DFT results

Si substituting for Ga in InGaAlBSb4 [Cm] (1 in 4) was studied in DFT-r2SCAN, where its substitution energy equals 1.22 eV.
Nitrogen-site carbon (next to 1 Ga and 3 In) in InGaN2 [No. 160] (1 in every 14 substituted) was studied in MACE-MPA-0 (machine-learned potential), where its substitution energy equals 2.13 eV.
Within DFT-PBEsol, cadmium-site antimony in Mg2CdZnTe4 [No. 156] (1 in every 4 substituted) is found to have a substitution energy of 2.24 eV.
Sulfur-site phosphorus (site 4 of 4) in Sn2S2SeTe [No. 1] (1 in every 8 substituted) was studied in r2SCAN+D3(BJ), where its substitution energy equals 1.92 eV.
Within DFT-PBE, tungsten-site niobium (site 2 of 3) in WMoSi4 [No. 3] (1 in every 6 substituted) (remark: doubtful: it includes the strain energy of another functional's geometry) is found to have a substitution energy of -0.93 eV.
Within PW91, barium-site yttrium in BaPt2S3 [No. 92] (1 in every 4 substituted) (remark: doubtful: it includes the strain energy of another functional's geometry) is found to have a substitution energy of 1.55 eV.
Within DFT-PBE, C substituting for N (next to 3 Ga and 3 Y) in YScGaN3 [P3m1] (under -3% of biaxial strain in the (0001) plane, 1 in 12) is found to have a substitution energy of 3.43 eV.
Potassium-site barium in KMgP [No. 129] (1 in every 8 substituted) was studied in RPBE (remark: doubtful: it includes the strain energy of another functional's geometry), where its substitution energy equals 0.47 eV.